Simulation summary

m-HfO2(001), clean surface, etch step HBr(g) → Br (on 2 Hf) + H (on 1 O) (HBr splitting its H-Br bond, starting over Hf and O), A = 1.06 nm² per surface cell by ωB97M-V//r2SCAN+rVV10 (remark: not checked against measurements; other bonds change too; the surface is metastable, as it has a lower form) → energy of the lowest-lying product found for the same dissociation relative to the separated reactants (connectivity may differ from that written) -3.13 eV
gaseous tetraethoxotitanium (Ti(OEt)4), O atom (bonded to C and Ti; one of 4 alike), isolated molecule by r2SCAN ΔSCF on r2SCAN+rVV10 geometries → O 1s BE (vs. E_vac, one-point calibration to experiment) 536.58 eV, O 1s chemical shift referenced to the oxygen atom bonded to 2 H in the free H2O molecule -3.31 eV, O 1s BE shift, initial-state part (reference: O bonded to 2 H in gas-phase H2O) -0.58 eV, O 1s final-state shift (screening part only) vs. O bonded to 2 H in H2O(g) -2.73 eV
molecule of O2 occupying an interstice in an amorphous oxide of In and Ga in the atomic ratio 3:1, vs. gas-phase O2, Fermi level set to the CB edge, site by a void, relaxed structure for q = 0: triplet O2, zero metal coordination on each O by DFT (r2SCAN) (remark: a learned potential made the glass; not checked against measurements, and a related check on crystals missed; without dispersion; one site in one model) → energy of formation for charge state 0 0.80 eV, energy of formation for charge state -1 0.43 eV, energy of formation for charge state -2 0.52 eV
tetragonal (P42/nmc) HfO2 with Al on 6.25% of the cation sites and compensating vacancies on 1.56% of the O sites, clamped to the polar phase's (111) plane at -3% biaxial strain, in its own lowest orientation, one quasi-random Hf30Al2O63 cell by DFT (PBEsol) (remark: the same calculation in r2SCAN+rVV10 missed its lab check; the tetragonal cell is distorted, and is tetragonal only on average) → εr^S (static, mean) 21.6, static relative permittivity perpendicular to the film plane, strain held fixed, 4-fold axis inclined about 55° to the normal 20.7, smallest eigenvalue of the static εr tensor at zero strain change 17.6, ε2^S (static, ε1^S ≤ ε2^S ≤ ε3^S, principal values) 20.8, highest principal component of the static clamped-strain permittivity 26.3